Simulation summary

Within r2SCAN+rVV10, a single aluminum adatom on aluminum (111) with lead on a quarter of the top-layer lattice sites (remark: this method missed its lab check on metal adatoms; the added element's arrangement is assumed; one such structure, met by chance) is found to have an Ead from the free atom, after surface incorporation or rearrangement of -3.520 eV.